With r2SCAN meta-GGA, we obtain for Ta3Ga2C (P4132) a mean Bader charge (Ta) of 0.98 e, a mean Bader charge (Ga) of -0.49 e and a mean Bader charge (C) of -1.96 e.